| crystal | case | functional | remark | stable charge state with the Fermi level at the VBM of orthorhombic Hf0.5Zr0.5O2 [e] | stable charge state with the Fermi level at the CBM of orthorhombic Hf0.5Zr0.5O2 [e] |
|---|---|---|---|---|---|
| an O vacancy with added NH near the interface of orthorhombic Hf0.5Zr0.5O2(100) on amorphous Al2O3 | 0.0 Å into the amorphous Al2O3 from interface 1 | r2SCAN meta-GGA | one site in one model; shallow levels aren't counted; the passivant doesn't stay bonded at the defect; a more oxidized form may be more stable | 4 | 0.00 |